Computed values

Al6As4SbP (Cm, monoclinic) by HSE06 (remark: doubtful: it includes the strain energy of another functional's geometry) -> mixing enthalpy with respect to Imm2 Al3As2Sb and Imm2 Al3As2P 9.395 meV atom⁻¹